(100) face of Si0.5Ge0.5 with a dimer reconstruction of 2×1 periodicity and one chemisorbed chlorine per dimer atom, one impact of a neutral 25 eV Ne atom, 0° incidence (along the normal), aimed 0.1 Å from the top Si atom, passing an Cl 1.9 Å above the top at 0.64 Å and an Si at the top at 0.10 Å, slab temperature 0 K, depths from the uppermost host atom, positive into the slab / r2SCAN molecular dynamics (remark: one trajectory, not a mean) / rise in potential energy 0.8 fs into the simulation: 0.01 eV / rise in potential energy 5 fs into the simulation: 0.14 eV / rise in potential energy 9.3 fs into the simulation: 1.81 eV / rise in potential energy 14 fs into the simulation: 10.64 eV / rise in potential energy 16.5 fs into the simulation: 13.34 eV / rise in potential energy 22.2 fs into the simulation: 4.40 eV
monoclinic HfO2 (No. 14), Sn_Hf-Si_Hf, charge -1, spin 1/2, about C1 symmetry, nucleus: O with 2 Hf at 2.04 to 2.06 Å and 1 Sn at 2.16 Å, 2.16 Å from the atom with the most spin / r2SCAN on HSE06 geometries (remark: this charge is never the stable one) / e²qQ/h for ¹⁷O: 1.04 MHz / Voronoi spin population of the atom: 0.052 electrons
the gas-phase ion-pair formation e⁻ + SbCl2(NHtBu) → SbCl2⁻ + NHtBu⁺ (rearranged) + e⁻ / ωB97M-V//ωB97X-D3(BJ) (remark: not checked against measurements; a ground state's spin is unsure) / reaction threshold energy from thermochemistry at 0 K: 5.72 eV
ZrO2 (Pca2₁) doped with Ti at 12.5% of the cation sublattice, (111) film, +2% biaxial strain, Zr28Ti4O64 SQS cell, homogeneous polarization switching via Pbcm with O crossing the cation planes / DFT (PBEsol) (remark: the same calculation in r2SCAN+rVV10 missed its lab check; the polar phase is strongly distorted; real films switch at far lower fields) / theoretical intrinsic coercivity from the steepest slope of the polarization-reversal path, forward: 11.9 MV/cm / intrinsic coercive field from max. dE/dP along the path, backward switching: 12.9 MV/cm
substitutional Al on the Ta site 0.9 Å below the N-terminated ε-TaN(10-11) surface / rev-vdW-DF2 / Al z-coordinate relative to the top atoms of the clean slab (positive towards vacuum): -1.00 Å / shift of Al from its lattice site: 0.16 Å / minimum Al–N interatomic distance: 1.91 Å / minimum Al–Ta interatomic distance: 2.77 Å / net Bader charge of Al: 2.14 e / Δr_max (host atoms): 0.16 Å
Ga vacancy (V_Ga) near the heterojunction of pseudomorphic Al0.25Ga0.75N with GaN(0001), interface 1 (Ga-polar (0001) GaN vs Al0.25Ga0.75N), 4.2 Å into Al0.25Ga0.75N, 4 N nearest neighbours / HISS (remark: one site in one model; the defect moves or rebonds away from this site; not converged with the cell's size; the same calculation in HSE06 missed its lab check) / (+4/+3) charge transition level above the VBM of GaN: 0.52 eV / (+3/0) charge transition level above the VBM of GaN: 1.07 eV
CH3CHOH(ads) on Ir(111) at a preadsorbed hfac coverage of 1.9 nm⁻², 1.61 nm² cell, hfac: hexafluoroacetylacetonate / r2SCAN+rVV10//rev-vdW-DF2 (remark: the same calculation in rev-vdW-DF2 missed its lab check on clean surfaces; the clean surface's cell may differ in width) / ΔE_ads relative to the clean surface (positive = weaker adsorption): -0.15 eV
VSi2 (vanadium silicide) (No. 180), freestanding 0.82-nm-diameter nanowire oriented along the [0001] direction, 27 atoms per unit cell, composition V9Si18 / DFT (r2SCAN) / fraction of bulk bonds broken in the ideal cut (bond cutoff 2.99 Å): 30 % / fraction of undercoordinated atoms in the ideal bulk-cut structure: 81 %
the gas-phase protolysis Si(CH3)4 + CH3SH → Si(CH3)3(SCH3) + CH4 / CCSD(T)//ωB97X-D3(BJ) (remark: the same calculation in ωB97M-V missed its lab check on activation energies) / ΔH‡(298 K) relative to separated reactants on the singlet surface: 228.5 kJ/mol
Co-Al compound CoAl (No. 221), O atoms dispersed at random in the lattice interstices, 2.8 for every 100 sites of the host lattice, starting from ferromagnetic order, stationary atoms, mean over transport directions, conductivities of both spins summed / PBEsol + Kubo-Greenwood (remark: not checked against measurements; spin mixing could raise it; the interstitials may not be on their most stable site; another site could change it twofold or more) / ρ_0: 98.4 μΩ-cm / residual resistivity per unit defect concentration: 35 μΩ cm per % of sites
MoHCp2 adsorbed on Si-terminated Mo5Si3(110) / optB88-vdW//rev-vdW-DF2 (remark: the same calculation in rev-vdW-DF2 missed its lab check) / formation energy (reference species: Mo(s), CH4(g), H2(g)): 9.95 eV
zinc-blende ZnSe, Si_Zn, +2 charge state, 1 × 10²⁰ defects per cm³, excluding phonon scattering by free carriers / HSE06 (partly with r2SCAN force constants) + T-matrix and Boltzmann transport (remark: the same calculation in r2SCAN missed its lab check on dopants that give free carriers) / lattice thermal conductivity κ_L at 300 K in the mass-only approximation for defect scattering: 16.4 W/(m K)
OH-terminated amorphous Ta2O5 (4.7 OH nm⁻²), O atom (in C6H19N3OTa; bonded to H and Ta; accepting an H bond from O, donating an H bond to O) of the adsorbed product of the step O-Ta(NMe2)4* + H2O → O-Ta(NMe2)3(OH)* + HNMe2 (earlier: Ta(NMe2)5 binds at O-H and loses NMe2 as HNMe2), 0.79 nm⁻² coverage / r2SCAN ΔSCF on r2SCAN+rVV10 geometries (remark: its lab check passed, but had no case like this; one small patch, and a learned potential made the glass; the surface is metastable, as it has a lower form; the product may have lower forms) / O 1s core-level binding energy (CLBE, from the surface's pre-adsorption vacuum level, aligned to one measured peak): 535.98 eV / ΔE_B(O 1s) relative to the substrate line: 0.75 eV / initial-state component of the O 1s binding energy shift with respect to the substrate line: -0.25 eV / O 1s core-level shift from the substrate line (final-state part only): 1.00 eV
RhSi (rhodium silicide) (No. 62), vacancy-assisted Ni migration, at a Rh lattice site with a paired Rh vacancy, cell axes ordered b < a < c / DFT (r2SCAN) / Bader charge on Ni at the saddle point: -0.26 e / Ni magnetic moment at the saddle point: 0 μB / V_rel (saddle point): -2.5 Å³ / shortest Ni-Si interatomic distance at the saddle point: 2.12 Å / shortest Ni-Rh interatomic distance at the saddle point: 2.52 Å
c-BN, Cl_i, +1 charge state, 1 × 10²⁰ defects per cm³, excluding phonon scattering by free carriers / r2SCAN + T-matrix and Boltzmann transport (remark: this method missed its lab check on dopants that give free carriers; the defect's scattering is probably a little low; may not be converged in the phonon mesh; rough, as a distortion around the defect is nearly unstable) / lattice thermal conductivity at 300 K with a boundary scattering length of 20 nm: 50.2 W/(m K) / lattice thermal conductivity at 300 K with a boundary scattering length of 100 nm: 109 W/(m K) / lattice thermal conductivity at 300 K with a boundary scattering length of 1000 nm: 170 W/(m K)
pristine Mo(110), band of the torsion of CH3 bonded to C (one mode per cell) at the reacting site after the step Ru(dmbd)(CO)3 → Ru(dmbd)(CO)2* + CO* (dmbd = 2,3-dimethylbutadiene), 1.1 nm² surface cell / rev-vdW-DF2 (remark: such values missed their lab check in r2SCAN+rVV10; the product may have lower forms) / wave number (harmonic): 316 1/cm